DFT results

| compound | symmetry | functional | result |
|---|---|---|---|
| LiCd3 | I4/mmm | PBEsol | mass per unit volume 7.52 g/cm³; DOS(E_F) 0.25 per eV per atom |
| NaLaMgWO6 | R3 | r2SCAN | mass per unit volume 6.47 g/cm³; energy above the lowest-energy combination of other phases 33 meV atom⁻¹; atomization energy per atom 6.05 eV per atom |